First-principles data

Crystal, Symmetry, Theory, Remark, Result
BaSrAg2Sb2, P-3m1, PET-OMAD-S (machine-learned potential), -, GH 27.32 GPa; modulus of elasticity (Hill average) 67.73 GPa; elastic modulus C11 107.5 GPa; elastic modulus C12 35.87 GPa; elastic modulus C13 24.71 GPa; elastic modulus C33 44.86 GPa
ordered ZnSe0.5S0.25Te0.25, "Pm, #6", rVV10, -, "GH 15.77 GPa; modulus of elasticity (Hill average) 39.36 GPa; highest Gamma-point phonon wavenumber of the calculated cell 270.2 cm⁻¹; energy of mixing ΔE_mix (reference states: Zn4Se3Te and Zn4S3Te, both in space group Pmm2) 2.470 meV atom⁻¹; ν_VRH 0.248"
ordered Zn0.5Hg0.5Se0.25Te0.75, "Pmm2, #25", PET-OMat-S (machine-learned potential), -, "GH 17.33 GPa; modulus of elasticity (Hill average) 45.32 GPa; highest Gamma-point phonon wavenumber of the calculated cell 166.4 cm⁻¹; ν_VRH 0.307; longitudinal wave velocity of the polycrystalline aggregate 3.086 km s⁻¹; speed of sound (shear waves, polycrystal) 1.627 km s⁻¹"
IrPt2Pd, "P4/mmm, #123", PET-OMat-S (machine-learned potential), -, GH 74.49 GPa; modulus of elasticity (Hill average) 201.7 GPa; elastic modulus C11 331.7 GPa; elastic modulus C12 168.6 GPa; elastic modulus C13 195.1 GPa; elastic modulus C33 286.5 GPa
LiYAuIn, F-43m, DFT-LDA, -, GH 50.76 GPa; modulus of elasticity (Hill average) 128.9 GPa; elastic modulus C11 133.8 GPa; elastic modulus C12 72.95 GPa; elastic modulus C44 71.53 GPa
Si3CO8, P1, DFT (PBEsol), -, "GH 25.02 GPa; modulus of elasticity (Hill average) 65.69 GPa; highest Gamma-point phonon wavenumber of the calculated cell 1195 cm⁻¹; energy of mixing ΔE_mix (reference states: SiO2 and CO2, both in space group P1) 41.29 meV atom⁻¹; ν_VRH 0.313; longitudinal wave velocity of the polycrystalline aggregate 6.450 km s⁻¹"
Ca2H2BrI, "P4mm, #99", PET-MAD-S 1.6+D3(BJ) (machine-learned potential), -, GH 21.83 GPa; modulus of elasticity (Hill average) 53.18 GPa; elastic modulus C11 81.66 GPa; elastic modulus C12 11.97 GPa; elastic modulus C13 20.16 GPa; elastic modulus C33 34.15 GPa
LiNiO2, P21/c, PET-OMat-S (machine-learned potential), -, "GH 73.82 GPa; modulus of elasticity (Hill average) 182.5 GPa; highest Gamma-point phonon wavenumber of the calculated cell 563.7 cm⁻¹; ν_VRH 0.236; longitudinal wave velocity of the polycrystalline aggregate 6.731 km s⁻¹; speed of sound (shear waves, polycrystal) 3.956 km s⁻¹"
In3AlAs3Bi, R3m, PET-MAD-S 1.6 (machine-learned potential), -, GH 23.14 GPa; modulus of elasticity (Hill average) 60.50 GPa; elastic modulus C11 84.09 GPa; elastic modulus C12 36.61 GPa; elastic modulus C13 32.73 GPa; elastic modulus C33 99.31 GPa
TaZnGaGe, "I-4m2, #119", MACE-MPA-0 (machine-learned potential), -, GH 68.55 GPa; modulus of elasticity (Hill average) 173.6 GPa; elastic modulus C11 246.9 GPa; elastic modulus C12 169.1 GPa; elastic modulus C13 47.53 GPa; elastic modulus C33 166.4 GPa
LaIr2GeSi, "I4mm, #107", PET-OMat-S (machine-learned potential), -, GH 85.08 GPa; modulus of elasticity (Hill average) 210.5 GPa; elastic modulus C11 259.1 GPa; elastic modulus C12 103.9 GPa; elastic modulus C13 77.48 GPa; elastic modulus C33 187.5 GPa
half-Heusler TiCoAs, -, DFT (PBEsol), -, GH 97.26 GPa; modulus of elasticity (Hill average) 247.3 GPa; elastic modulus C11 303.1 GPa; elastic modulus C12 118.6 GPa; elastic modulus C44 100.8 GPa
ordered GaTe0.5S0.5, "R3m, #160", PET-MAD-S 1.6 (machine-learned potential), doubtful: it relaxed to a cell whose proportions differ from the given one's by over 8%, GH 11.65 GPa; modulus of elasticity (Hill average) 31.26 GPa; elastic modulus C11 71.67 GPa; elastic modulus C12 40.35 GPa; elastic modulus C13 14.14 GPa; elastic modulus C33 39.75 GPa
SrInAlGe2, "P3m1, #156", MACE-MPA-0 (machine-learned potential), -, GH 20.33 GPa; modulus of elasticity (Hill average) 52.83 GPa; elastic modulus C11 73.68 GPa; elastic modulus C12 29.11 GPa; elastic modulus C13 28.72 GPa; elastic modulus C33 74.47 GPa
ordered AlP0.5As0.25Sb0.25, "R3m, #160", DFT (PBEsol), -, GH 38.37 GPa; modulus of elasticity (Hill average) 97.74 GPa; elastic modulus C11 129.9 GPa; elastic modulus C12 45.42 GPa; elastic modulus C13 38.69 GPa; elastic modulus C33 142.8 GPa
GaAlSTeSe, P1, PET-OMat-S (machine-learned potential), -, "GH 17.62 GPa; modulus of elasticity (Hill average) 42.50 GPa; highest Gamma-point phonon wavenumber of the calculated cell 451.5 cm⁻¹; energy of mixing ΔE_mix (reference states: GaAlSSe2 and GaAlSTe2, both in space group Cc) 8.409 meV atom⁻¹; ν_VRH 0.206; longitudinal wave velocity of the polycrystalline aggregate 3.439 km s⁻¹"